DFT results

r2SCAN on r2SCAN+rVV10 geometries gives hexagonal 2H-WSe2 (P63/mmc) with W sites 3.12% occupied by Nb (5.0×10²⁰ dopants/cm³) (neutral dopants periodically arranged in the layered bulk, cell fixed to the undoped r2SCAN+rVV10 one, spin-orbit interaction omitted) (remark: the same calculation in HSE06 missed its lab check) an optical effective mass (undoped host with as many holes in rigid bands) of 0.885 m_e and a unscreened plasma energy (undoped host with as many holes in rigid bands) of 0.886 eV. PBEsol (partly with r2SCAN force constants) + T-matrix and Boltzmann transport gives an interstitial Mn atom (Mn(i)) in diamond (carbon) (net charge +1 per defect, number density 1 x 10^20/cm^3, scattering by free charge carriers excluded) (remark: the same calculation in r2SCAN missed its lab check on dopants that give free carriers; from a small supercell, whose images affect the defect strongly; rough, as a distortion around the defect is nearly unstable) a lattice thermal conductivity at 200 K of 490 W/(m K), a lattice thermal conductivity at 400 K of 302 W/(m K) and a lattice thermal conductivity at 600 K of 283 W/(m K). RPBE at r2SCAN's lattice predicts that C substituting for Si (C(Si)) in beta-silicon nitride (q = 0, point group Cs) has a mean distance from C to 4 N neighbours (for the defect's C) of 1.533 Å. RPBE//rev-vdW-DF2 predicts that the O-transfer step from adsorbed HCO to the Cu(111) surface, HCO* → CH* + O* has an activation barrier from the adsorbed reactant of 1.73 eV. harmonic transition-state theory on rev-vdW-DF2 predicts that the reaction Ti(HCl)(NH)Cl3* → Ti(NH)Cl3* + HCl* on N/Ti-terminated TiN(100) (remark: this method missed its lab check on barriers; freeing the products takes more than this barrier; only an estimate, as no saddle converged; a reactant or product has no intact minimum) has a log10 of the forward rate constant in s⁻¹ (200 °C) of 10.9, a log10 of the forward rate constant in s⁻¹ (300 °C) of 11.1 and a log10 of the forward rate constant in s⁻¹ (400 °C) of 11.3. r2SCAN-D4//ωB97X-D3(BJ) predicts that gaseous PF3 (name: phosphorus trifluoride) (remark: not checked against measurements) has an adiabatic ionization energy of 11.02 eV. r2SCAN+rVV10 gives a shorted capacitor of wurtzite Al0.67Sc0.33N (0001) between Mo(110) electrodes (8 cation planes thick, ordered alloy with zigzag chains of the rarer cation, bcc Mo strained to fit the film, abrupt single-domain model, with 2/3 N added for each outermost cation at its top interface, polarized toward the top interface) (remark: not checked against measurements) an out-of-plane electric field in the film (negative if it opposes the polarization) of 3.3 MV/cm. RPBE//rev-vdW-DF2 gives the reaction Ti(N(CH3)2)4* → Ti(N(CH3)2)3* + N(CH3)2* on Si-terminated C54-TiSi2(111) precovered with 17.6 Ti per nm² (1.82 nm² cell) (remark: the barrier may be too high, as the path starts above the reactants' lowest state; the program warned about an electronic state) an energy of the transition state relative to the gas-phase reactant of 0.03 eV.